DFT results

| formula | symmetry | system | theory | remark | specific surface energy [J m⁻²] |
|---|---|---|---|---|---|
| Si3As4 | I-42m | (100) surface | r²SCAN+rVV10 | - | 0.94 |
| (201)-oriented Al6PtCa surface | #123 | - | r²SCAN | - | 1.21 |
| RhSi29N40 | Pm | (010) surface | r²SCAN | - | 2.45 |
| (32-51)-oriented Au12Cu6Li surface | #148 | - | r²SCAN | - | 1.00 |
| (201)-oriented Co5Fe2Ge surface | #55 | - | r²SCAN | - | 2.15 |
| (11-20)-oriented Ga2Sr3O6 surface | #148 | - | r²SCAN+rVV10 | - | 1.17 |
| (102)-oriented monoclinic Mo9O26 surface | #13 | - | r²SCAN | perhaps lowered by a distortion | 0.77 |
| (010)-oriented Fe7Mn6 surface | #2 | - | r²SCAN | - | 2.08 |
| (211)-oriented Ga2SiSe surface | #122 | - | r²SCAN | - | 0.76 |
| (230)-oriented InZn2PN4 surface | #7 | - | r²SCAN | may be polar | 1.51 |
| BaCoO2 | P3121 | (10-13) surface | r²SCAN+rVV10 | - | 0.85 |
| (11-20)-oriented Ga3Ag2La surface | #191 | - | r²SCAN | - | 0.79 |
| (111)-oriented G-phase Ni16Mg6Si7 surface | - | spin polarisation off | r²SCAN | - | 1.88 |
| IrO3 | R-3c | (10-11) surface | r²SCAN | - | 1.19 |
| (121)-oriented olivine-type Ca2GeS4 surface | - | - | r²SCAN | - | 0.56 |
| (001)-oriented CaB2C6 surface | #63 | - | r²SCAN | may be polar | 1.11 |
| (30-31)-oriented InCdMg6 surface | #187 | - | r²SCAN | - | 0.70 |
| (110)-oriented CdSr3S4 surface | #215 | - | r²SCAN | - | 0.46 |
| (001)-oriented Sn5Se7 surface | #12 | - | r²SCAN | - | 0.11 |
| (100)-oriented σ-Pt4Ta11 surface | - | - | r²SCAN | - | 2.89 |
| (0001)-oriented GeAs2Se4 surface | #166 | - | r²SCAN+D4 | - | 0.14 |
| (001)-oriented Hf11N12 surface | #2 | - | r²SCAN | - | 1.47 |
| (001)-oriented Rh2Ni surface | #71 | - | r²SCAN | - | 2.35 |
| (111)-oriented Cu3Ti surface | #129 | - | r²SCAN | - | 1.92 |
| (131)-oriented MoNb surface | #65 | - | r²SCAN | - | 2.90 |
| (221)-oriented HgCu2GeTe3Se surface | #8 | - | r²SCAN+rVV10 | - | 0.47 |
| BaSnS3 | Pnma | (111) surface | r²SCAN | - | 0.44 |
| Mn2Pt5Ga | Cmmm | (221) surface | r²SCAN | - | 1.66 |
| (201)-oriented Zr4N3 surface | #12 | - | r²SCAN | - | 1.92 |
| (110)-oriented orthorhombic LuLaO3 surface | - | - | r²SCAN | - | 1.44 |
| (21-31)-oriented Ag5Na surface | #191 | - | r²SCAN | - | 0.80 |
| (110)-oriented CuPdCa surface | #74 | - | r²SCAN | - | 1.08 |